Calculated properties

Hf(CH3O)(MeCp)2(CH3) adsorbed on Hf/N-terminated HfN(100) was studied in rev-vdW-DF2 (remark: this method missed its lab check), where its adsorption energy (negative if bound) equals -2.26 eV and its formation energy (against Hf(s), CH4(g), H2O(g) and H2(g)) equals 9.02 eV.

SiH2I2 adsorbed on Si-terminated IrSi(011) (axes b < a < c) with 7.6 Si per nm² adsorbed beforehand (supercell area of 1.57 nm²) was studied in rev-vdW-DF2 (remark: this method missed its lab check on clean surfaces), where its adsorption energy (negative if bound) equals -0.61 eV.

Within RPBE-D3//r²SCAN+rVV10, the H2O2/β-Si3N4(0001) adsorption system, bare surface (undissociated, 0.67 molecules/nm²) (remark: not checked against measurements; the surface is metastable, as it has a lower form; at best metastable, as a reacted form is lower in r2SCAN+rVV10) is found to have an adsorption energy (negative if bound) of -1.62 eV.

Within optB88-vdW//rev-vdW-DF2, atomic I adsorbed on Co/Si-terminated CoSi(100) precovered with 1.9 (Cp) per nm² (supercell area of 1.56 nm²) (remark: the same calculation in rev-vdW-DF2 missed its lab check on clean surfaces) is found to have an adsorption energy (negative if bound) of -2.82 eV.

Within r²SCAN+rVV10//rev-vdW-DF2, Ti(CH3)2Cp2 adsorbed on Si/Ti-terminated Ti5Si3(0001) (remark: the same calculation in rev-vdW-DF2 missed its lab check; run without spin, with rev-vdW-DF2's change with spin added; the program warned about an electronic state) is found to have an adsorption energy (negative if bound) of -1.92 eV and a formation energy (against Ti(s), CH4(g) and H2(g)) of 10.82 eV.

Within RPBE//rev-vdW-DF2, Ir(hfac)(CO)2 adsorbed on Ir(211) precovered with 7.7 NH per nm² (1.82 nm² cell, hfac: hexafluoroacetylacetonate) (remark: the same calculation in rev-vdW-DF2 missed its lab check on clean surfaces; an adsorbed state may be short-lived; it may split as it lands) is found to have an adsorption energy (negative if bound) of 0.59 eV.

Within optB88-vdW//rev-vdW-DF2, C2H5-precovered (5.0 nm⁻²), Al-terminated Al3Ta(110) with adsorbed Ta(CH3)3Cl2 (supercell area of 1.4 nm²) (remark: the same calculation in rev-vdW-DF2 missed its lab check on clean surfaces) is found to have an adsorption energy (negative if bound) of -0.60 eV.

Within optB88-vdW//rev-vdW-DF2, CH3O-precovered (7.9 nm⁻²), Si-terminated TaSi2(10-12) with adsorbed Si2H6 (supercell area of 1.53 nm²) (remark: the same calculation in rev-vdW-DF2 missed its lab check on clean surfaces; the surface itself rearranges; the layer rearranges into a lower form than its reference; an adsorbed state may be short-lived; it may split as it lands; the layer has a lower arrangement that the search missed; the search may have missed a lower arrangement of the layer; may include a further rebuilding of the surface) is found to have an adsorption energy (negative if bound) of -0.42 eV.

Within optB88-vdW//rev-vdW-DF2, NiCl2 on Ni-terminated δ-Ni2Si(100) (b < a < c setting) with 5.7 I nm⁻² preadsorbed (supercell area of 1.05 nm²) (remark: the same calculation in rev-vdW-DF2 missed its lab check on clean surfaces; it may split as it lands) is found to have an adsorption energy (negative if bound) of -3.46 eV and a change in adsorption energy from the clean surface (positive if weaker) of 0.33 eV.

the ethanol/Re(0001) adsorption system with a clean substrate surface (undissociated, 0.95 molecules/nm²) was studied in vdW-DF2 (remark: the same calculation in r2SCAN+rVV10 missed its lab check), where its adsorption energy (negative if bound) equals -0.60 eV.

Within r²SCAN+rVV10, WF6 on Ge(111) terminated by one Cl atom per surface Ge atom (undissociated, 0.80 molecules/nm²) (remark: not checked against measurements) is found to have an adsorption energy (negative if bound) of -0.21 eV.

Within RPBE//rev-vdW-DF2, CH3 adsorbate on D0₂₃-type ZrAl3(110), Al termination (remark: the same calculation in rev-vdW-DF2 missed its lab check) is found to have an adsorption energy (negative if bound) of -1.84 eV and a formation energy (against CH4(g) and H2(g)) of 0.53 eV.

Within r²SCAN+rVV10//rev-vdW-DF2, AlH(CH3)2 adsorbed on Al-terminated γ-TiAl(110) precovered with 17.5 Al per nm² (supercell area of 1.37 nm²) (remark: the same calculation in rev-vdW-DF2 missed its lab check on clean surfaces; an adsorbed state may be short-lived; the slab's lower magnetic state isn't used) is found to have an adsorption energy (negative if bound) of -1.53 eV and a change in adsorption energy from the clean surface (positive if weaker) of 0.28 eV.

Within optB88-vdW//rev-vdW-DF2, Mo(CH2CHCH2)Cp(CO)2 adsorbed on Mo(110) precovered with 9.1 O per nm² (1.75 nm² cell) (remark: the same calculation in rev-vdW-DF2 missed its lab check on clean surfaces) is found to have an adsorption energy (negative if bound) of -3.00 eV.

Within HSE06-D3//r²SCAN+rVV10, ClF3 adsorbed on a free monolayer of WS2 (coverage 0.72 per nm², intact) (remark: not checked against measurements) is found to have an adsorption energy (negative if bound) of -0.33 eV.

H2 adsorbed on Si-terminated PtSi(011) (axes b < a < c) precovered with 5.1 CH3 per nm² (supercell area of 1.58 nm²) was studied in optB88-vdW//rev-vdW-DF2 (remark: the same calculation in rev-vdW-DF2 missed its lab check on clean surfaces), where its adsorption energy (negative if bound) equals -0.07 eV.